Computed values

Crystal, System, Theory, Remark, Result
a-SiO2 with an OH site density of 4.1 sites/nm², "reaction [C7H18NO2Si]* + Ru(tmm)(CO)3 → [C7H18NO2Si]Ru(tmm)(CO)2* + CO (Ru(tmm)(CO)3 = tricarbonyl(trimethylenemethane)ruthenium) at a full inhibitor layer of (3-aminopropyl)triethoxysilane (bound by APTES + H* → SiC7H18NO2* + C2H6O; 1.4 per nm²), less one molecule per cell,, at a gas pressure of 10 Pa, in a 1.45 nm² simulation cell", transition-state theory on r2SCAN+rVV10, not checked against measurements; an unconfirmed saddle; one patch of a glass that a learned potential made; the slab has a lower form; with estimated vibrations, "log10 of net reaction events per site per second at 150 °C, disregarding competing reactions -20.4; log10 of net reaction events per site per second at 250 °C, disregarding competing reactions -16.9; log10 of net reaction events per site per second at 350 °C, disregarding competing reactions -14.4"
"amorphous Si3N4 film surface with NH2 and NH site densities of 4.3 and 4.3 nm⁻², respectively", "reaction Mo(CO)6 → Mo(CO)5* + CO at a full inhibitor layer of benzotriazole (bound by benzotriazole + NH2* → C6H4N3* + NH3; 3.4 per nm²), at a gas pressure of 10 Pa, in a 1.16 nm² simulation cell", transition-state theory on ωB97M-V//r2SCAN+rVV10, "not checked against measurements; a higher saddle may lie on the way; from a constrained structure, not a true saddle; its edge-sharing tetrahedra may be unusually reactive; one patch of a glass that a learned potential made; the constraint may raise the top; the slab has a lower form; with estimated vibrations", "log10 of net reaction events per site per second at 150 °C, disregarding competing reactions -29.6; log10 of net reaction events per site per second at 250 °C, disregarding competing reactions -24.0; log10 of net reaction events per site per second at 350 °C, disregarding competing reactions -20.2"
bare Ru(0001), "reaction SiMe3(NHSiMe3) → C6H18NSi2* + H* (by C-H scission; SiMe3(NHSiMe3) = hexamethyldisilazane), 1.01 nm² cell, gas at 10 Pa", transition-state theory on rev-vdW-DF2//r2SCAN+rVV10, this method missed its lab check on sticking probabilities; assumes that the H is carried off; with estimated vibrations, "log10 of net reaction events per site per second at 150 °C, disregarding competing reactions 2.8; log10 of net reaction events per site per second at 250 °C, disregarding competing reactions 1.7; log10 of net reaction events per site per second at 350 °C, disregarding competing reactions 1.0; log10 of net reaction events per site per second at 450 °C, disregarding competing reactions 0.5"
W(110) (clean surface), "reaction Hf(OiPr)4 → Hf(OiPr)3* + OiPr* (Hf(OiPr)4 = tetraisopropoxohafnium) at a full inhibitor layer of aniline (bound by aniline → C6H6N* + ½ H2; 2.0 per nm²), less one molecule per cell,, at a gas pressure of 10 Pa, in a 1.48 nm² simulation cell", transition-state theory on optB88-vdW//r2SCAN+rVV10, "not checked against measurements; an unconfirmed saddle; the product can fall back, so it assumes a further step that takes 1 s; with estimated vibrations", "log10 of net reaction events per site per second at 150 °C, disregarding competing reactions -6.8; log10 of net reaction events per site per second at 250 °C, disregarding competing reactions -5.5; log10 of net reaction events per site per second at 350 °C, disregarding competing reactions -4.6"
a-HfO2 with an OH site density of 6.7 sites/nm², "reaction [C6H5S]* + HfCp(NMe2)3 → NMe2* + [C6H5S]Hf(C5H5)(NMe2)2 (HfCp(NMe2)3 = (cyclopentadienyl)tris(dimethylamido)hafnium) at a full inhibitor layer of benzenethiol (bound by PhSH + OH* → C6H5S* + H2O; 4.2 per nm²), less one molecule per cell,, at a gas pressure of 10 Pa, in a 1.19 nm² simulation cell", transition-state theory on ωB97M-V//r2SCAN+rVV10, "not checked against measurements; from a constrained structure, not a true saddle; one patch of a glass that a learned potential made; with estimated vibrations", "log10 of net reaction events per site per second at 150 °C, disregarding competing reactions -13.1; log10 of net reaction events per site per second at 250 °C, disregarding competing reactions -12.0; log10 of net reaction events per site per second at 350 °C, disregarding competing reactions -11.2"
clean TiN(100) surface, "reaction [C5H9O2]* + MoO2Cl2 → Cl* + [C5H9O2]MoO2Cl* at a full inhibitor layer of pivalic acid (bound by tBuCOOH → C5H9O2* + ½ H2; 3.9 per nm²), less one molecule per cell,, at a gas pressure of 10 Pa, in a 1.78 nm² simulation cell", transition-state theory on optB88-vdW//r2SCAN+rVV10, "not checked against measurements; a higher saddle may lie on the way; an unconfirmed saddle; other bonds change too; the adsorbed precursor is ionized, so this holds only at about one per cell; the product can fall back, so it assumes a further step that takes 1 s; with estimated vibrations", "log10 of net reaction events per site per second at 250 °C, disregarding competing reactions -24.2; log10 of net reaction events per site per second at 400 °C, disregarding competing reactions -22.2; log10 of net reaction events per site per second at 550 °C, disregarding competing reactions -20.9"
a-Al2O3 with an OH site density of 7.2 sites/nm², "reaction O-H* + HfCpCl3 → O-HfCl3* + CpH (HfCpCl3 = trichloro(cyclopentadienyl)hafnium), at a gas pressure of 10 Pa, in a 1.11 nm² simulation cell", transition-state theory on ωB97M-V//r2SCAN+rVV10, r2SCAN+rVV10 missed its lab check on sticking probabilities; a higher saddle may lie on the way; includes a surface proton's move; one patch of a glass that a learned potential made; other bonds change too; the slab has a lower form; with estimated vibrations, "log10 of net reaction events per site per second at 150 °C, disregarding competing reactions -3.7; log10 of net reaction events per site per second at 250 °C, disregarding competing reactions -0.8; log10 of net reaction events per site per second at 350 °C, disregarding competing reactions 1.1; log10 of net reaction events per site per second at 450 °C, disregarding competing reactions 1.1"